Computed values

rev-vdW-DF2 predicts that adsorbed ScHBr<sub>2</sub> on Al/Sc-terminated Al<sub>3</sub>Sc(111) (remark: this method missed its lab check) has a formation energy relative to Sc(s), HBr(g) and H<sub>2</sub>(g) of -5.41 eV.

HSE06 on r2SCAN geometries predicts that an O atom (of a hydroxyl; neighbours In at 2.23 Å (which has 5 O), In at 2.26 Å (5 O), Zn at 2.37 Å (4 O); H at 0.966 Å; 0.97 Å from the defect) at interstitial H (charge +1; as a hydroxyl; nearest metals In at 2.7 Å, In at 2.8 Å, Zn at 2.9 Å, In at 3.2 Å and In at 3.6 Å) in amorphous InGaZnO4 of low density (4.75 g/cm³) (remark: such values missed their lab check; a learned potential made the glass; includes a lasting rearrangement of the glass) has a ¹⁷O NMR quadrupolar coupling parameter C_Q of -6.70 MHz and an asymmetry η<sub>Q</sub> of the quadrupole coupling tensor of 0.45.

rev-vdW-DF2//r2SCAN+rVV10 predicts that the reaction Al(OCH3)3* → Al vacancy + Al(OCH3)3(g) at a top Al atom (originally bonded to 2 O and 2 F) on am-Al<sub>2</sub>O<sub>3</sub> with 7.2 F per nm² of surface (1.11 nm² surface cell) (remark: not checked against measurements; a state may be metastable; one patch of a glass that a learned potential made; the surface is metastable, as it has a lower form) has an E<sub>des</sub> of the etch product of 2.85 eV.

r2SCAN on r2SCAN+rVV10 geometries gives the reaction P-O + H2O → P-OH + H-O of one molecule with one P-O bond in borophosphosilicate glass with three B and two P to 14 Si (modelled as Si28B6P4O75) (lowest found in a search over such bonds) (remark: barely checked against measurements; the glass is a bond-switching model; probably about 0.2 eV too low, to judge by coupled cluster on molecules; a higher saddle may lie on the way; the H passes by way of another atom) a ΔE‡ (relative to the separated gas molecule and glass) of 0.88 eV.

RPBE + harmonic transition-state theory on rescaled r2SCAN geometries and vibrations predicts that Cl hopping between interstitial positions in cubic AlIr (space group Pm-3m, no. 221) (at 1 bar Cl<sub>2</sub>, assuming a dilute solution and no compound formation) (remark: not checked against measurements; the real crystal is probably full of vacancies, unlike this ideal one; the small cell strains the interstitial, raising its energy; the small cell strains the saddle, raising its energy) has a log₁₀ of the permeability Φ (atoms m⁻¹ s⁻¹) at 100 °C of -97.7, a log₁₀ of the permeability Φ (atoms m⁻¹ s⁻¹) at 400 °C of -46.3 and a log₁₀ of the permeability Φ (atoms m⁻¹ s⁻¹) at 800 °C of -22.4.

r2SCAN ΔSCF on r2SCAN+rVV10 geometries predicts that an O atom (in OH; bonded to H, and to Si of the surface; accepting an H bond from N) of reacted H2O (split into OH (on Si) and H (on N)) on amorphous Si3N4 with 4.3 F and 4.3 NH per nm² (coverage 0.86 per nm²) (remark: its lab check passed, but had no case like this; one small patch, and a learned potential made the glass; the surface is metastable, as it has a lower form; other products may be lower) has an O 1s binding energy (referenced to the vacuum level of the adsorbate-free surface, calibrated to one measured line) of 538.64 eV.

r2SCAN predicts that interstitial F in a TiN(001)/a-HfO<sub>2</sub>/TiN(001) stack with an excess of 5.2 O per nm² (2.5 Å from the terminating plane of the electrode at interface 1, density per area 8.6×10¹³ cm⁻²) (remark: one site in one model; includes a wider rearrangement of the stack; not checked against measurements) has an E<sub>form</sub> (E<sub>F</sub> = electrode Fermi level, μ referenced to molecular F<sub>2</sub>) of -2.68 eV.

transition-state theory on rev-vdW-DF2//r2SCAN+rVV10 gives the reaction [C5H12O2Si]H* + RuO4 → [C5H12O2Si]ORuO2(OH)* at a full inhibitor layer of trimethoxy(propyl)silane (bound by Si(nPr)(OMe)3 + H* → SiC5H13O2* + CH4O; 2.8 per nm²) on OH-terminated amorphous SiO<sub>2</sub> (4.1 OH nm⁻²) (1.45 nm² supercell, gas pressure 10 Pa) (remark: not checked against measurements; an unconfirmed saddle; one patch of a glass that a learned potential made; the slab has a lower form; with estimated vibrations) an Arrhenius activation energy of the reaction from the adsorbed state at 250 °C of 0.73 eV, a log10 of the forward rate constant from the adsorbed state (s⁻¹) at 250 °C of 5.6, a log10 of the back-reaction rate constant in s⁻¹ at 250 °C of 1.1 and a log10 of the one-way (forward) rate per site in s⁻¹ at 250 °C, with no reverse reaction of -3.7.

optB88-vdW on rev-vdW-DF2 geometries gives an ordered monolayer of the phosphonic acid C18H39O3P (R-PO(OH)2 → RPO3H* + ½ H2, R = octadecyl) on bare Au(111) (4.58 molecules per nm², 1 per cell) (remark: this kind of calculation missed its lab check; such changes were mostly too negative; noisy by about 0.05 eV; without the herringbone reconstruction) a work-function modification Δϕ due to the coating of -1.10 eV.

rev-vdW-DF2 on r2SCAN+rVV10 geometries predicts that the reaction Hf-O + H2 → Hf-H + H-O of one molecule with one Hf-O bond in glassy HfSiO<sub>4</sub> (one bond chosen for a low-lying TS, d(Hf–O) = 2.1 Å, ∠Hf–O–Hf = 97° and 108° from this bond, 5 O on the attacked Hf, 3 Hf on the leaving O) (remark: the same calculation in r2SCAN+rVV10 missed its lab check on reaction energies; a learned potential made the glass; the search is unsure in glasses with a metal; the attacked bond doesn't fully break) has a Δ<sub>r</sub>E relative to the infinitely separated molecule and glass, negative if exoergic of 0.95 eV.

DD-PBE0 on HSE06 geometries predicts that the As<sub>N</sub>-V<sub>N</sub> complex in hexagonal gallium nitride (charge 0, spin 1/2, about Cs symmetry, nucleus: Ga with 4 N at 1.92 to 1.94 Å, 6.19 Å from the atom with the most spin) has a ⁶⁹Ga quadrupole coupling constant of 3.61 MHz and a Voronoi atomic spin population ρ of 0.011 electrons.

PBE0-D3(BJ)//ωB97X-D3(BJ) gives H atom elimination from H<sub>2</sub>NCH<sub>2</sub>CH<sub>2</sub>NH<sub>2</sub> upon gas-phase electron capture to leave the NH<sub>2</sub>CH<sub>2</sub>CH<sub>2</sub>NH⁻ anion (parent molecule: ethylenediamine) (remark: not checked against measurements) a thermochemical threshold E<sub>th</sub>(0 K) of 3.37 eV.

r2SCAN-D4//ωB97X-D3(BJ) predicts that the gas-phase ion-pair formation e⁻ + Ta(NtBu)Cl → TaCl⁻ + NtBu⁺ (rearranged) + e⁻ (remark: not checked against measurements; includes a large, rough spin-orbit shift) has a thermochemical threshold E<sub>th</sub>(0 K) of 10.74 eV.

B2GP-PLYP-D3(BJ)//ωB97X-D3(BJ) gives the gas-phase dissociative electron attachment e⁻ + GaMe2(vinyl) → GaMe(vinyl) + CH3⁻ (remark: not checked against measurements) a thermochemical threshold E<sub>th</sub>(0 K) of 3.26 eV.

r2SCAN predicts that cubic germanium (Ge) (space group Fd-3m, no. 227) (uniaxial tension along [100] superimposed on a constant hydrostatic tensile stress of 2 GPa, other stress components relaxed, stress and strain relative to the hydrostatic state) has an interatomic distance for the most elongated Ge–Ge neighbor pair under 12.5% tensile strain of 2.563 Å, an interatomic distance for the most elongated Ge–Ge neighbor pair under 15% tensile strain of 2.583 Å, an interatomic distance for the most elongated Ge–Ge neighbor pair under 17.5% tensile strain of 2.602 Å, an interatomic distance for the most elongated Ge–Ge neighbor pair under 20% tensile strain of 2.622 Å, an interatomic distance for the most elongated Ge–Ge neighbor pair under 22.5% tensile strain of 2.642 Å and an interatomic distance for the most elongated Ge–Ge neighbor pair under 25% tensile strain of 2.664 Å.

PBE0-D3(BJ)//ωB97X-D3(BJ) gives the gas-phase reaction Ru(C2H5)Cp(CO)2 + cyclo[CH2SiH2CH2SiH2] → Ru(CH2SiH2CH2SiH2CH2CH3)Cp(CO)2 (second reactant: a molecular model of a carbosilane ring of two Si; surface modeled: a low-k organosilicate) (remark: not checked against measurements; part of the path wasn't followed, so the barrier may be higher) a TS enthalpy at 298 K relative to separated reactants (singlet pathway, step 1 of 2) of 213.1 kJ mol⁻¹.

r2SCAN on r2SCAN+rVV10 geometries gives a C atom (bonded to 3 H and Si; one of 3 alike) of intact adsorbed SiMe3(NMe2) on bare CoSi2(111), ending in a Si-Co-Si trilayer (coverage 0.91 per nm²) (remark: the hole is probably overscreened in this small cell) a Q<sub>Bader</sub> of C (final state, incl. core-hole charge) of -1.45 e and a ΔN<sub>Bader</sub> of the adsorbate (core-hole state minus ground state, overestimates charge transfer) of 0.28.

transition-state theory on ωB97M-V//PBE0-D3(BJ) gives the gas-phase reaction Sb(NEt2)3 → SbH(NEt2)2 + EtN=CHMe (remark: not checked against measurements) a log10 of the high-pressure-limit rate constant in s⁻¹ at 200 °C of -15.1, a log10 of the high-pressure-limit rate constant in s⁻¹ at 300 °C of -10.1 and a log10 of the high-pressure-limit rate constant in s⁻¹ at 400 °C of -6.5.

r2SCAN+rVV10 gives one Al atom on free-standing monolayer 1H-MoS2 with two S vacancies, one in each face and as close as they can be, at 2% biaxial tension (remark: not checked against measurements; a trap on the path costs more to leave) a permeation barrier across the sheet, referenced to the landing site of 1.49 eV.

r2SCAN+rVV10 gives a free-standing (101) film of 8 cation layers cut from monoclinic (P21/c) HfO2 (with 2 H2O taken up on each face per 41 Å² cell) (remark: not checked against measurements) a layer-averaged bond length for cation layer 1 (layer 1 outermost, both faces averaged) of 2.072 Å, a layer-averaged bond length for cation layer 2 (layer 1 outermost, both faces averaged) of 2.129 Å, a layer-averaged bond length for cation layer 3 (layer 1 outermost, both faces averaged) of 2.121 Å and a layer-averaged bond length for cation layer 4 (layer 1 outermost, both faces averaged) of 2.124 Å.

r2SCAN+rVV10 predicts that titanium-doped ZrO<sub>2</sub>, antipolar orthorhombic phase (Pbca), dopant concentration 6.25% of cation sites (epitaxial constraint: polar phase (111), biaxial strain 0%, orientation of lowest energy for this phase, 1 SQS, Zr<sub>30</sub>Ti<sub>2</sub>O<sub>64</sub>) (remark: not checked against measurements) has an energy relative to the polar o-phase (Pca2_1) film of -9.0 meV per formula unit.

PBEsol (partly with r2SCAN force constants) + T-matrix and Boltzmann transport predicts that In<sub>Si</sub> in 4H-silicon carbide (space group P6<sub>3</sub>mc, no. 186) (polytype 4H, site Si_h, q = -1, N<sub>def</sub> = 1E20 cm^-3, carrier scattering excluded, direction-averaged) (remark: the same calculation in r2SCAN missed its lab check on dopants that give free carriers; the defect's scattering is probably a little low; from a small supercell, whose images affect the defect strongly) has a κ<sub>lat</sub>(200 K) of 237 W/mK, a κ<sub>lat</sub>(400 K) of 120 W/mK and a κ<sub>lat</sub>(600 K) of 83.3 W/mK.

TASK on r2SCAN+rVV10 geometries predicts that MoSe<sub>2</sub> (2H polytype, P63/mmc) containing 5.0×10²⁰ N atoms per cm³ on 1.56% of its Se lattice sites (layered bulk, neutral dopants in a periodic supercell, undoped r2SCAN+rVV10 lattice parameters, without SOC) (remark: not checked against measurements; its carriers are neither clearly free nor bound; the valence band edge is ill-defined) has a minority-spin VB edge shift (doped − undoped), lowest split level of -0.363 eV, a host VBM character of the lowest VBM-derived minority-spin level of 32 %, an energy shift on doping of the second-lowest component of the split valence band maximum in the minority-spin channel of 0.249 eV and a 2nd-lowest E<sub>v</sub> sublevel spectral weight (minority spin) of 65 %.

r2SCAN ΔSCF on r2SCAN+rVV10 geometries predicts that a surface Si atom (bonded to Si and 4 Ti, and to Al of the adsorbate; 0.2 Å below the adsorbate-free surface's top heavy atom) beside reacted AlCl3 (inserted into a surface bond) on bare C54-TiSi2(001) (coverage 0.64 per nm²) (remark: its lab check passed, but had no case like this; the thin slab distorts; the surface is metastable, as it has a lower form; other products may be lower) has a Si 2p3/2 core-level binding energy relative to E<sub>F</sub> (calibrated against one experimental peak) of 98.94 eV, a XPS chemical shift of Si 2p3/2 from the substrate component of -0.04 eV, an initial-state term of ΔE<sub>B</sub>(Si 2p3/2) relative to the substrate line of 0.08 eV and a final-state relaxation term in BE(Si 2p3/2) − BE(substrate Si 2p3/2) of -0.12 eV.

r2SCAN+rVV10 predicts that a surface Ru atom (bonded to H and 9 Ru; level with the adsorbate-free surface's top heavy atom; one of 2 alike) beside reacted trisilylamine (split into H6NSi3 (on Ru) and 3 × H (on Ru)) on pristine Ru(0001) (surface coverage 0.99 nm⁻²) (remark: other products may be lower) has a ruthenium–hydrogen bond length of 1.90 Å, a min. Ru-Ru bond distance of 2.58 Å and a maximum bond distance r<sub>max</sub>(Ru–Ru) of 2.71 Å.

HSE06+D3(BJ)//r2SCAN+rVV10 predicts that a 6-atom Rh cluster on monolayer MoSe2 (unreacted with the surface) (remark: the same calculation in r2SCAN+rVV10 missed its lab check; the flat form isn't level) has an energy of the heaped or upright form less the flat-lying form of -0.53 eV.

PBEsol predicts that randomly placed Cu atoms on Ru sites in RuAl (space group Pm-3m) (2.8 per 100 lattice sites, or 6% of the Ru sites) has an atomic RMSD from ideal lattice sites of 0.04 Å and a largest principal strain against the perfect crystal at equal volume (in any cell, uncertain by up to 2 points) of 0.2 %.

ωB97M-V//ωB97X-D3(BJ) gives gaseous MoOCl(OH) (name: chloro(hydroxo)oxomolybdenum) a multiplicity of the electronic ground state of 3.

rev-vdW-DF2 gives CNC(CH3)(O)NC adsorbed on the Ni(111) surface a minimum bond length from adsorbed-species carbon to surface nickel of 1.86 Å, a minimum bond length from adsorbed-species oxygen to surface nickel of 1.88 Å, a max. C-N bond length (adsorbate) of 1.53 Å, a d(C–C) in the adsorbate of 1.51 Å and a C–O bond length in the adsorbate of 1.35 Å.

CCSD(T)//ωB97X-D3(BJ) gives gas-phase GaH<sub>2</sub>⁺ production via e⁻ + GaH<sub>2</sub>(OH<sub>2</sub>) → GaH<sub>2</sub>⁺ + H<sub>2</sub>O + 2e⁻ (remark: not checked against measurements) a thermochemical threshold E<sub>th</sub>(0 K) of 7.37 eV.

LAK on r2SCAN geometries gives an O atom (bonded to 3 Ga at 1.84 to 1.93 Å) in non-crystalline Ga<sub>2</sub>O<sub>3</sub> (quenched structure 3, no defects) (remark: such values missed their lab check; a learned potential made the glass) a ¹⁷O NMR quadrupolar coupling parameter C_Q of 4.84 MHz.

scalar-relativistic ωB97M-V gives a neutral Cr atom interacting with a neutral Tl atom in vacuum (lowest state found, referenced to the free atoms) (remark: not checked against measurements; lacks spin-orbit coupling, which matters here) an interaction potential at an internuclear distance of 1.6 Å of 16.98 eV, an interaction potential at an internuclear distance of 1.8 Å of 7.407 eV, an interaction potential at an internuclear distance of 2 Å of 2.883 eV, an interaction potential at an internuclear distance of 2.2 Å of 0.571 eV, an interaction potential at an internuclear distance of 2.4 Å of -0.509 eV and an interaction potential at an internuclear distance of 2.6 Å of -0.966 eV.